Simulation summary

* rhombohedral Al$_2$ScYN$_4$ (R3m): DFT (PBEsol) lowest zone-center optical phonon frequency (negative if imaginary) 129.8 cm-1
* tetragonal Al$_3$Co$_2$ (I4/mmm): PET-OMat-S (machine-learned potential) lowest zone-center optical phonon frequency (negative if imaginary) 168.5 cm-1
* orthorhombic trimanganese silicide (Pmmn): PET-OMat-S (machine-learned potential) lowest zone-center optical phonon frequency (negative if imaginary) 99.62 cm-1
* Ti5TaIn4 (P4/mmm): PET-OMat-S (machine-learned potential) lowest zone-center optical phonon frequency (negative if imaginary) 44.29 cm-1
* CoCu3 (C2/m): DFT (PBEsol) lowest zone-center optical phonon frequency (negative if imaginary) 124.5 cm-1
* GdNi4As2 (P42/mnm): SevenNet-l3i5 (machine-learned potential) lowest zone-center optical phonon frequency (negative if imaginary) 76.51 cm-1
* Pt3Ni5 (R3m): MEAM (force field) lowest zone-center optical phonon frequency (negative if imaginary) 39.34 cm-1
* rhombohedral PtY$_2$Te (R$\bar{3}$m): DFT (PBEsol) lowest zone-center optical phonon frequency (negative if imaginary) 92.89 cm-1
* monoclinic Au$_2$MgF$_8$ (C2/m): PET-MAD-S 1.6+D3(BJ) (machine-learned potential) lowest zone-center optical phonon frequency (negative if imaginary) 20.90 cm-1
* triclinic MnCa$_2$N$_3$ (P$\bar{1}$): r2SCAN meta-GGA (remark: doubtful) lowest zone-center optical phonon frequency (negative if imaginary) 124.2 cm-1
* tetragonal Y$_2$MgSe$_3$ (I4/mmm): DFT (PBEsol) lowest zone-center optical phonon frequency (negative if imaginary) 60.03 cm-1
* Ni8Al (I4/mmm): DFT (PBEsol) lowest zone-center optical phonon frequency (negative if imaginary) 186.2 cm-1
* hexagonal PtIrMg$_4$Si$_2$ (P$\bar{6}$m2): PET-OMat-S (machine-learned potential) lowest zone-center optical phonon frequency (negative if imaginary) 79.38 cm-1
* monoclinic BiFeSc$_4$ (C2/c): DFT (PBEsol) lowest zone-center optical phonon frequency (negative if imaginary) 49.85 cm-1
* hexagonal Al$_3$MnZr$_3$Si$_2$ (P$\bar{6}$2m): SevenNet-l3i5 (machine-learned potential) lowest zone-center optical phonon frequency (negative if imaginary) 111.2 cm-1
* tetragonal W$_5$As$_4$ (I4/m): PET-MAD-S 1.6 (machine-learned potential) lowest zone-center optical phonon frequency (negative if imaginary) 89.58 cm-1
* orthorhombic AuRbCsP (Ama2): PET-MAD-S 1.6 (machine-learned potential) lowest zone-center optical phonon frequency (negative if imaginary) 34.83 cm-1
* monoclinic ZnSn$_4$MgO$_6$ (Cm): SevenNet-l3i5+D3(BJ) (machine-learned potential) lowest zone-center optical phonon frequency (negative if imaginary) 51.29 cm-1
* YMnAu$_{4}$ (P4/mmm, tetragonal): MACE-MPA-0 (machine-learned potential) lowest zone-center optical phonon frequency (negative if imaginary) 49.09 cm-1
* tetragonal NiSc$_2$La (P4/mmm): DFT (PBEsol) lowest zone-center optical phonon frequency (negative if imaginary) 81.22 cm-1
* SnZrO3 (R-3): rVV10 lowest zone-center optical phonon frequency (negative if imaginary) 90.08 cm-1
* tetragonal Ga$_4$Cu$_4$Sr (I4/m): PET-OMat-S (machine-learned potential) lowest zone-center optical phonon frequency (negative if imaginary) 42.45 cm-1
* rhombohedral Mo$_4$W$_8$V (R$\bar{3}$m): DFT (PBEsol) lowest zone-center optical phonon frequency (negative if imaginary) 81.83 cm-1
* Nb2RuCo3 (P63/mmc): DFT (PBEsol) lowest zone-center optical phonon frequency (negative if imaginary) 61.41 cm-1